When a recoiling Ge atom in SiGe (F-43m) (bonded to 4 Si, 144-atom cell at 0 K, kicked along [0.75 0.4 1], 54° from pointing at a bonded neighbour, on a line that passes 1.3 Å from the Ge atom 3.7 Å ahead) is calculated with r2SCAN molecular dynamics (remark: not checked against measurements; may depend on the cell's size, as an interstitial ended nearer an image of its vacancy; from the kinematics of one head-on collision with a free atom), the E_min of H ions to transfer E_d (any surviving defect) is 439 eV, the E_min of He ions to transfer E_d (any surviving defect) is 120 eV, the E_min of B ions to transfer E_d (any surviving defect) is 52.5 eV, the E_min of F ions to transfer E_d (any surviving defect) is 36.1 eV, the E_min of Ar ions to transfer E_d (any surviving defect) is 25.9 eV and the E_min of As ions to transfer E_d (any surviving defect) is 23.7 eV. When the Si primary knock-on atom (PKA) in Si (Fd3̄m, No. 227) (primary knock-on atom with 4 bonds to Si, directed along [-0.46 -1 -0.53], 60° from head-on with a bonded neighbor, aimed 0.8 Å wide of the Si atom 4.4 Å ahead, 144-atom system at 0 K) is calculated with r2SCAN molecular dynamics (remark: not checked against measurements; may be too low, as the damage wasn't relaxed; from the kinematics of one head-on collision with a free atom), the E_min of H ions to transfer E_d (any surviving defect) is 93.4 eV, the E_min of He ions to transfer E_d (any surviving defect) is 28.6 eV, the E_min of B ions to transfer E_d (any surviving defect) is 15.6 eV, the E_min of F ions to transfer E_d (any surviving defect) is 13.0 eV, the E_min of Ar ions to transfer E_d (any surviving defect) is 12.9 eV and the E_min of As ions to transfer E_d (any surviving defect) is 15.8 eV. We ran r2SCAN molecular dynamics on the Al primary knock-on atom (PKA) in Al₂O₃ (structure: corundum, PKA coordination: 6 O, cell: 190 atoms, temperature: 0 K, recoil angle to [101̄0]: ~3°, angle from head-on to a bonded neighbor: 37°, impact parameter: 0.6 Å (Al atom 2.7 Å ahead)) (remark: this method missed its lab check in oxides; from the kinematics of one head-on collision with a free atom) and found that its E_min of H ions to transfer E_d (any surviving defect) is 611 eV, its E_min of He ions to transfer E_d (any surviving defect) is 188 eV, its E_min of B ions to transfer E_d (any surviving defect) is 104 eV, its E_min of F ions to transfer E_d (any surviving defect) is 87.4 eV, its E_min of Ar ions to transfer E_d (any surviving defect) is 88.1 eV and its E_min of As ions to transfer E_d (any surviving defect) is 109 eV.